formula & symmetry & system & method & remark & result & experimental value \\
\hline
Nb4Ag & I4/m & on the lattice of Mo4Ag & r²SCAN & - & bulk modulus K 253 GPa & - \\
Fe-Pt compound Fe2Pt7 & #69 & - & DFT-LDA & doubtful: it includes the strain energy of another functional's geometry & formation enthalpy -0.1 eV/atom & - \\
Hf6VSb2 & P-62m & at 6 GPa & MACE-MPA-0 (machine-learned potential) & - & volume per atom 20 A^3/atom & - \\
NaLuTe2 (sodium lutetium telluride) & #166 & - & WC & - & hole conductivity effective mass (directional harmonic mean) 0.289 m₀ & - \\
ordered Ta0.5Nb0.5N & #7 & - & r²SCAN & - & volume per atom 11 A^3/atom & - \\
Cd3ZnS2Te2 & P3m1 & - & WC & doubtful: it includes the strain energy of another functional's geometry & formation enthalpy -0.5 eV/atom & - \\
Ca-In-Sn compound CaInSn4 & #71 & - & MACE-MPA-0 (machine-learned potential) & doubtful: it relaxed to a cell whose proportions differ from the given one's by over 8% & volume per atom 28 A^3/atom & - \\
BiTeCl (bismuth tellurochloride) & - & 2D sheet & HSE & - & computed band gap 2.4 eV & - \\
Ba3GeO & Pnma & +2.4% shear strain between [001] and [100] & r²SCAN & - & average nearest-neighbor distance 2.852 Å; min. O–1NN distance 2.714 Å; largest O–ligand distance in the first coordination shell 2.775 Å & - \\
KNp2S6 (potassium neptunium sulfide) & #71 & - & GGA-PBEsol & - & ρ_calc 5.739 g/cm³; average nearest-neighbor distance 2.480 Å; a 3.892 Å; b-axis length 5.296 Å; c lattice constant 19.81 Å; mean bond length between the S site and its 4 nearest neighbours 2.707 Å & - \\
TaV2Ti2Si10 & I4/mmm & - & GGA-PBEsol & - & formation enthalpy -0.5 eV/atom & - \\
D022 niobium trialuminide & #139 & shear strain of +1.5% between the [100] and [001] directions & HISS & - & electronic DOS in a window of about ±0.2 eV centered on the Fermi energy 0.113 states/eV per atom; ΔE vs. the undeformed cell 1.355 meV per atom; τ 1.856 GPa & - \\
stannite copper zinc germanium sulfide & #121 & - & SOGGA & - & computed smallest valence-to-conduction band gap at the same k-point 0.449 eV & band gap 2.25 eV (stannite, 300 K, direct) \\
Ba4Hf3Se10 (barium hafnium selenide) & #139 & - & SevenNet-l3i5 (machine-learned potential) & - & volume per atom 30 A^3/atom & - \\
Ir-Cu-Al compound Ir3CuAl6 & #156 & (0001) in-plane biaxial strain of -2% & r²SCAN & - & volume per atom 15 A^3/atom & - \\
Ta3WS6 & R3 & - & MS-PBEl & - & computed band gap 0.0 eV & - \\
Sr2IrCu & R3m & - & r²SCAN & - & formation enthalpy -0.2 eV/atom & - \\
LiLaO2 (lithium lanthanum oxide) & #129 & - & HSE & - & computed smallest valence-to-conduction band gap at the same k-point 2.798 eV & - \\
Ca-Pb-Al compound Ca5Pb4Al & #123 & P = 2 GPa & GGA-PBEsol & - & electronic DOS in a window of about ±0.2 eV centered on the Fermi energy 0.376 states/eV per atom & - \\
O8P2Te & #12 & - & rVV10 & doubtful: it relaxed to a cell whose proportions differ from the given one's by over 8% & computed band gap 2.4 eV & - \\
C6H18Si2S & #15 & - & r2SCAN+D3(BJ) & doubtful & hole conductivity effective mass (directional harmonic mean) 6.066 m₀ & - \\
KSnAs & P63mc & +2% biaxial strain in the (10-10) plane & GGA-PBEsol & - & hole conductivity effective mass (directional harmonic mean) 0.333 m₀; ΔE vs. the undeformed cell 3.972 meV per atom; average in-plane stress (tensile positive) 1.020 GPa & - \\
O1-nickel dioxide & #164 & initial space group P-3m1 & HSE & - & computed band gap 2.3 eV & - \\
Ce-Pt-In compound CePt4In & #216 & (001) in-plane biaxial strain of +2% & rev-vdW-DF2 & doubtful: the smearing may have much effect on the result & electronic DOS in a window of about ±0.2 eV centered on the Fermi energy 1.144 states/eV per atom & - \\